DFT results

Compound, Symmetry, System, Functional, Remark, Isotropic hyperfine parameter a for ¹¹B [MHz], ¹¹B anisotropic hyperfine constant b (A∥ = a + 2b) [MHz]
BN, F-43m, "vacancy of B next to interstitial H, charge -1, spin 1/2, about Cs symmetry, nucleus: B with 4 N at 1.49 to 1.60 Å, 3.06 Å from the atom with the most spin, mean of 2 alike", HSE06 hybrid DFT, in a test radical the isotropic part was over 25% off the all-electron value, -3.08, 0.63